First-principles data

rhombohedral K2LiAlF6 | r2SCAN | formation energy from the elements: -3.49 eV per atom
CaHfIrO6 (P-31c, #163) | r2SCAN shifted to the HSE06 gap | calculated blueshift of the absorption onset from the bandgap: 0.10 eV | direct optical absorption onset E_onset at 10 μm⁻¹: 2.29 eV | 589 nm absorption coefficient due to k-conserving transitions: 1.0 per μm | photovoltaic efficiency limit of a 0.5 μm film from direct optical transitions: 19.5 %
CaRhSn (Pnma, #62) | r2SCAN | unscreened free-electron (Drude) plasma energy: 4.00 eV | minimum principal-axis bare plasma energy ħω_p,min: 3.18 eV | lowest plasmon excitation energy: 12.55 eV | −ε1/ε2 at 633 nm: 0.59 | αs (opaque sample): 39 % | T_vis of a 10 nm film: 43 %
La3RuC3 (Cmcm, #63) | r2SCAN | formation energy from the elements: -0.24 eV per atom